Crystal	Space group	Functional	Result
trigonal In<sub>19</sub>As<sub>14</sub>Te<sub>7</sub>	P31m, no. 157	r2SCAN+rVV10	theoretical density 5.59 g cm⁻³; decomposition energy ΔE<sub>d</sub> (compound minus competing phases) 40 meV per atom
orthorhombic Sc<sub>3</sub>BiN	Cmcm, no. 63	r2SCAN	theoretical density 6.07 g cm⁻³; decomposition energy ΔE<sub>d</sub> (compound minus competing phases) 43 meV per atom; cohesive energy (E<sub>coh</sub>) 5.06 eV atom⁻¹; total density of states (TDOS) at E<sub>F</sub> 0.67 per eV per atom